Calculated properties

CoFe2Hf3 [P4/mmm, #123]; r2SCAN meta-GGA; volume: 15.6 Å³ per atom
CuP2TeO8 [P2_1/m, #11]; r²SCAN shifted to the HSE06 gap; refractive index at long wavelengths: 1.79; electronic permittivity: 3.22; refractive index at 589 nm: 1.83; birefringence at long wavelengths: 0.167; birefringence at 589 nm: 0.195; Abbe number: 33
Mo2FeKO8 [C2/c, #15]; r²SCAN+U shifted to the HSE06 gap; onset of direct absorption at 1 per μm: 4.04 eV; calculated onset above band gap: 0.15 eV; onset of direct absorption at 10 per μm: 4.31 eV; direct absorption at 589 nm: 0.00 per μm; efficiency of an ideal solar cell 0.5 μm thick by direct absorption: 0.0 %
Ga3Pt3Y [R-3, #148]; r2SCAN meta-GGA; plasma frequency: 2.89 eV; rms Fermi velocity: 4.73 ×10⁵ m/s; resistivity times mean free path: 30.6 ×10⁻¹⁶ Ω m²; lowest plasma frequency: 2.68 eV; highest plasma frequency: 2.99 eV; resistivity times mean free path along best axis: 29.3 ×10⁻¹⁶ Ω m²
SnBa2Te2F2 [P-4m2, #115]; r²SCAN+rVV10; density: 5.34 g/cm³
BiB3S6 [P1, #1]; r2SCAN meta-GGA; field gradient Vzz (Bi): 66.9 ×10²¹ V/m²; field gradient's asymmetry (Bi): 0.41; quadrupole coupling size (Bi): 683 MHz; highest NQR line (Bi): 112 MHz
In4AuS3 [Pmmn, #59]; r²SCAN+rVV10; states at the Fermi level per eV per atom of its element (Au 5d): 0.057; states at the Fermi level per eV per atom of its element (In 5s): 0.11; states at the Fermi level per eV per atom of its element (In 5p): 0.19; states at the Fermi level per eV per atom of its element (S 3p): 0.11
Sr2VWO6 [C2/m]; r²SCAN+U; quadrupole coupling size (V): 7.47 MHz; highest NQR line (V): 1.59 MHz; field gradient Vzz (W): -3.08 ×10²¹ V/m²; field gradient's asymmetry (W): 0.76
RhPtGa4 [P4/mmm]; r2SCAN meta-GGA; states at the Fermi level: 0.39 per eV per atom
C15 Mg2Nd; r2SCAN meta-GGA; formation energy: -0.13 eV per atom
AgZrSc [C2/m, #12]; r2SCAN meta-GGA; states at the Fermi level: 0.62 per eV per atom
CuPdLa6 [I4/mmm, #139]; r2SCAN meta-GGA; electrons per atom (filled shells, Cu 3d): 9.7; band centre from the Fermi level (filled shells, Cu 3d): -2.97 eV
Sr3Ag2Si4 [C2/m]; r2SCAN meta-GGA; bulk modulus: 59 GPa
Ba4NaSb3O [I4/mcm, #140]; r²SCAN+rVV10; formation energy: -1.56 eV per atom
Mo2MgO4 [Fd-3m, #227]; r²SCAN+U; elastic constant (C11): 217 GPa; elastic constant (C12): 128 GPa; elastic constant (C44): 41.9 GPa
orthorhombic Sb2Se3; r²SCAN+rVV10; energy above hull: 67 meV/atom; cohesive energy: 2.96 eV/atom; density: 5.35 g/cm³; formation energy with spin-orbit coupling: -0.217 eV/atom; vs measured: cohesive energy 2.82 eV per atom (heats of formation), density 5.81 g/cm³ (orthorhombic), formation enthalpy -30.5 kcal/mol (298 K, high-temperature calorimetry)
NiBaGe3 [I4mm, #107]; r2SCAN meta-GGA; mean Bader basin volume (Ba): 23.8 Å³; mean Bader basin volume (Ni): 15.5 Å³; mean Bader basin volume (Ge): 20.7 Å³
NaCd2ScF8 [Cmmm]; r²SCAN shifted to the HSE06 gap; refractive index at 589 nm (along a): 1.47; refractive index at 589 nm (along b): 1.48; refractive index at 589 nm (along c): 1.51
PdBa2O3 [Immm, #71]; r²SCAN with spin–orbit coupling; valence spin splitting: 0.00 meV; valence spin splitting coefficient α: 0.00 eV Å; conduction spin splitting: 0.00 meV; conduction spin splitting coefficient α: 0.00 eV Å
Ca8Sb5S [I-4]; r²SCAN+rVV10; plasma frequency: 1.61 eV; rms Fermi velocity: 2.47 ×10⁵ m/s; resistivity times mean free path: 50.7 ×10⁻¹⁶ Ω m²; lowest plasma frequency: 1.60 eV; highest plasma frequency: 1.62 eV; resistivity times mean free path along best axis: 49.8 ×10⁻¹⁶ Ω m²
CrZnBiO5 [P2_1/c, #14]; r²SCAN+U; site moments (Cr): 0.80 μB
BaCaAl4O8 [Imm2]; r2SCAN meta-GGA; hole mass (along c): 2.1 m_e; hole mass (along a): 32 m_e
Pt2V3Ta3 [R32, #155]; r2SCAN meta-GGA; magnetic moment: 0.09 μB per atom
SrMg2CrH8 [P-3m1]; r2SCAN meta-GGA; interband ε2 (0.5 eV): 5.8; interband ε2 (0.75 eV): 1.4; interband ε2 (1 eV): 1.1; interband ε2 (1.25 eV): 0.59; interband ε2 (1.5 eV): 0.25; interband ε2 (2 eV): 0.00
BiAu3Mg4 [R-3m, #166]; r2SCAN meta-GGA; mean interband ε2 from 800 to 2500 nm: 53
Ni2H [P-3m1]; r2SCAN meta-GGA; states at the Fermi level: 1.11 per eV per atom
Zn2MoTi3 [P4/mmm, #123]; r2SCAN meta-GGA; mean Bader charge (Ti): 1.11 e; mean Bader charge (Mo): -1.25 e; mean Bader charge (Zn): -1.04 e
AuCu5BaP2 [P4/mmm, #123]; r2SCAN meta-GGA; mean Bader basin volume (Ba): 26.1 Å³; mean Bader basin volume (Cu): 12.3 Å³; mean Bader basin volume (Au): 19.8 Å³; mean Bader basin volume (P): 22.1 Å³
Co4Mn [I4/m, #87]; r2SCAN meta-GGA; unscreened plasma energy of free electrons: 6.06 eV; least unscreened plasma energy over polarisations: 5.71 eV; lowest plasmon: 11.91 eV; plasmonic quality −ε1/ε2 at 633 nm: 0.20; sunlight absorbed by an opaque piece: 35 %; daylight through a 10 nm film: 20 %
MnLa3S6 [Cmc2_1, #36]; r²SCAN+rVV10; plasma frequency: 0.33 eV; rms Fermi velocity: 0.76 ×10⁵ m/s; resistivity times mean free path: 377 ×10⁻¹⁶ Ω m²; lowest plasma frequency: 0.28 eV; highest plasma frequency: 0.37 eV; resistivity times mean free path along best axis: 278 ×10⁻¹⁶ Ω m²
In3AgMg12 [P4/mmm, #123]; r2SCAN meta-GGA; resistivity times mean free path along worst axis: 15.8 ×10⁻¹⁶ Ω m²
AgPO3 [P21/c]; r2SCAN meta-GGA; electron density of states mass: 0.51 m_e; effective density of conduction states at 300 K: 9.2e+18 per cm³; distance to the next conduction band: 0.92 eV; hole mass: 9.6 m_e; hole density of states mass: 9.4 m_e; effective density of valence states at 300 K: 7.3e+20 per cm³